Calculated properties

Within RPBE, Dy2Ni3B6 (Cmmm) (compare: mixture) (remark: 4f moments left out) is found to have a largest moment on an atom in RPBE of 0.00 μB.